Mn solute at the Σ5(210)[001] STGB in fcc Ir, solute replacing Ir at 3.7 Å from the GB plane, coverage of 1 atom per 0.83 nm² | r2SCAN (remark: this method missed its lab check) | segregation energy relative to a substitutional site in bulk Ir (negative = favorable segregation) -0.05 eV